crystal, system, method, remark, result
(101) face of α-cristobalite (SiO2) bearing 4.9 single silanols (≡Si–OH) per square nanometre, "reaction Ga-O-H* + ZnEt2 → Ga-O-ZnEt* + C2H6 (next cycle's ligand exchange; following O-H* + GaMe3 → O-GaMe2* + CH4 and then O-GaMe2* + H2O → O-GaMe(OH)* + CH4 and then O-GaMe(OH)* + H2O → O-Ga(OH)2* + CH4; the grafted Ga is bonded to one O and one OH of the surface), simulation box cross-sectional area: 1.63 nm2", transition-state theory on HSE06-D3(BJ)//r2SCAN+rVV10, r2SCAN+rVV10 missed its lab check on barriers; the starting surface has a lower form, log10 of the reaction rate per free site (s⁻¹) from the gas phase at 1 Torr and 100 °C -1.7; log10 of the reaction rate per free site (s⁻¹) from the gas phase at 1 Torr and 200 °C -1.3; log10 of the reaction rate per free site (s⁻¹) from the gas phase at 1 Torr and 300 °C -0.9; log10 of the reaction rate per free site (s⁻¹) from the gas phase at 1 Torr and 400 °C -0.7; common logarithm of the rate coefficient in s⁻¹ for reaction from the adsorbed state at T = 100 °C 1.3; common logarithm of the rate coefficient in s⁻¹ for reaction from the adsorbed state at T = 200 °C 3.8
H-terminated Si(100)-(2×1) (one H per dimer atom), "etch step (*Si)2(*SiH)Si• + NF3(g) → (*Si)2(*SiH)SiF + NF2(g) (the dangling bond taking F from NF3), simulation box with 1.18 nm² in-plane area", transition-state theory on r2SCAN+rVV10, this method missed its lab check on barriers; semilocal DFT tends to lower or remove radicals' barriers, log10 of the reaction rate per free site in s⁻¹ from the gas phase at 1 Torr and 25 °C 3.0; log10 of the reaction rate per free site in s⁻¹ from the gas phase at 1 Torr and 250 °C 3.1; log10 of the reaction rate per free site in s⁻¹ from the gas phase at 1 Torr and 600 °C 3.3; common logarithm of the rate coefficient in s⁻¹ for crossing the barrier from the adsorbed state at 25 °C 10.9; common logarithm of the rate coefficient in s⁻¹ for crossing the barrier from the adsorbed state at 250 °C 11.7
Ge(100)-(2×1):Cl with one Cl on each dimer atom, "etch step (*Ge)GeCl3 + Br(g) → *Ge• + GeBrCl3(g) (Br• breaking the last Ge-Ge back bond; once the site has reacted with 2 Cl2), periodic surface cell, 1.28 nm² in area", transition-state theory on r2SCAN+rVV10, this method missed its lab check on barriers; includes the strain of a crowded layer; semilocal DFT tends to lower or remove radicals' barriers; without the halogen atom's spin-orbit coupling, log10 of the reaction rate per free site (s⁻¹) from the gas at 1 Torr and 25 °C 1.4; log10 of the reaction rate per free site (s⁻¹) from the gas at 1 Torr and 250 °C 2.6; log10 of the reaction rate per free site (s⁻¹) from the gas at 1 Torr and 600 °C 3.2
clean GaN(10-10) surface, "reaction SiH2Cl2(g) → SiH2Cl* + Cl* (dissociative adsorption; SiH2Cl goes to the Ga atom and Cl to the N atom) at two top atoms that face each other across a trough (bare Ga and bare N), slab model with a 1.32 nm² lateral cell", transition-state theory on RPBE//r2SCAN+rVV10, r2SCAN+rVV10 missed its lab check on barriers; a lower path may exist, log10 of the reaction rate per free site in s⁻¹ from the gas at 1 Torr and 700 °C -14.0; log10 of the reaction rate per free site in s⁻¹ from the gas at 1 Torr and 900 °C -11.3; log10 of the reaction rate per free site in s⁻¹ from the gas at 1 Torr and 1100 °C -9.3